{"formula": "Pb3SnTi2O9", "sg": "Cmmm", "xc": "GGA-PBEsol", "cell volume per atom [Å³ per atom]": 12.6}
{"formula": "zirconium carbide Zr3C2", "sg": "P63/mmc, #194", "xc": "DFT-LDA", "cell volume per atom [Å³ per atom]": 15.1}